First-principles data

ωB97M-V//ωB97X-D3(BJ) run on gaseous GeH3(NiPr2), name: (diisopropylamino)germane finished: N 2p share of the orbital emptied by vertical ionization = 71 %, C 2p share of the orbital emptied by vertical ionization = 14 %, H 1s share of the orbital emptied by vertical ionization = 9 %, root-mean-square radius of the orbital emptied by vertical ionization = 1.7 Å
HSE06 hybrid DFT run on rhombohedral BaTiO3 (R3m), In on Ba's site (remark: a charge may not be stable; this method missed its lab check on levels) finished: emission width at 300 K (hole capture at charge 0) = 0.64 eV
one-shot HSE06 on r²SCAN+rVV10 orbitals and geometries run on polar o-phase (Pca21) Hf0.5Zr0.5O2 (100) film with 8 layers of metal ions and vacuum on both sides, spontaneous polarization along c, Hf/Zr/Hf/Zr plane sequence, bare slab (remark: not checked against measurements) finished: surface energy (mean of both faces) = 1.5 J/m², energy relative to the bulk monoclinic (P21/c) phase = 356.2 meV per cation, energy of the crystal that it was cut from relative to the bulk monoclinic (P21/c) phase = 66.1 meV per cation
r²SCAN+rVV10 run on bare Mo(110) surface, trimethylgallium adsorbed on a full inhibitor layer of aniline (bound by aniline → C6H6N* + ½ H2; 2.6 per nm²), surface cell area 1.54 nm² (remark: not checked against measurements) finished: molecular adsorption energy (negative if bound) = -0.71 eV
r²SCAN+rVV10 run on Ti-doped polar orthorhombic ZrO2 (Pca2₁) with Ti on 6.25% of cation sites, film orientation (111), -3% biaxial strain, Zr30Ti2O64 simulation cell, one quasi-random structure (remark: not checked against measurements) finished: lattice constant a = 5.190 Å, lattice constant b = 4.988 Å, lattice constant c = 5.015 Å
scalar-relativistic MP2 run on isolated system of one neutral molybdenum atom and one neutral iridium atom, lowest-energy state found, zero impact parameter, as a function of c.m. collision energy (remark: not checked against measurements) finished: distance of closest approach (at 300 eV) = 0.950 Å, distance of closest approach (at 1000 eV) = 0.722 Å, distance of closest approach (at 3000 eV) = 0.530 Å
r²SCAN+rVV10 run on hydrogenated amorphous silicon carbon nitride (SiCN:H) with 21 at.% H (model composition Si46N32C26H28), reaction Si-C + HF → Si-F + H-C of one molecule with one Si-C bond, at one typical 1.88 Å bond of the attacked SiC4 unit, leaving-group C attached to 1 H and 3 Si, its other bonds at 92°, 113° and 137° to this one (remark: the glass is a bond-switching model; this glass's gap and easiest reactions may be those of defects; the highest of 2 saddles) finished: calculated gap of the cell at Γ (at the transition state) = 3.09 eV
HSE06-D3(BJ)//r²SCAN+rVV10 run on amorphous Si3N4 with 4.3 NH2 and 4.3 NH per nm², reaction [C4H11O3Si]* + Mo(CO)6 → [C4H11O3Si]Mo(CO)5* + CO at a full inhibitor layer of butyltrihydroxysilane (bound by Si(nBu)(OH)3 + NH2* → SiC4H11O3* + NH3; 3.4 per nm²), 1.16 nm² cell (remark: not checked against measurements; its edge-sharing tetrahedra may be unusually reactive; one patch of a glass that a learned potential made; the separated products may be too high; the slab has a lower form) finished: reaction energy (from the separated reactants to the separated products) = 1.21 eV
PBEsol on rescaled r²SCAN geometries (VASP) run on GaP (F-43m), Si on P's site at the coherent twin boundary on (111), a rotation twin, charge -1, relative to its site in the bulk on the polar fault's lower-energy side (remark: not checked against measurements; uncertain by about 0.005 eV from the potential step across the fault) finished: site energy (1.2 Å from the fault's middle towards the cation face, in hexagonal stacking) = 0.008 eV, site energy (2.0 Å from the fault's middle towards the anion face, in cubic stacking) = 0.005 eV, site energy (4.3 Å from the fault's middle towards the cation face, in cubic stacking) = -0.002 eV
r²SCAN with spin–orbit coupling + Boltzmann transport with a constant mean free path run on Ga2PdLu (Cmcm, #63), r2SCAN cell and atomic positions, with b > c > a (remark: not checked against measurements) finished: transverse orbital magnetoresistance Δρ/ρ (averaged over three axes, with field times mean free path at 100 T nm) = 1.3 %, transverse orbital magnetoresistance Δρ/ρ (averaged over three axes, with field times mean free path at 1000 T nm) = 33 %, longitudinal orbital magnetoresistance Δρ/ρ (averaged over three axes, with field times mean free path at 100 T nm) = 0.36 %, longitudinal orbital magnetoresistance Δρ/ρ (averaged over three axes, with field times mean free path at 1000 T nm) = 9.8 %
ωB97M-V//ωB97X-D3(BJ) run on the gas-phase dissociation Si(vinyl)F⁺ → Si(vinyl)⁺ + F (remark: not checked against measurements) finished: dissociation energy at 0 K = 4.16 eV
HSE06 hybrid DFT run on m-ZrO2 (space group P21/c) with substitutional La at 12.5% of cation sites and F at 6.25% of anion sites, fully relaxed, single Zr28La4O60F4 SQS (remark: not checked against measurements) finished: shortest edge of the pseudocubic cell = 5.240 Å, middle edge of the pseudocubic cell = 5.258 Å, longest edge of the pseudocubic cell = 5.408 Å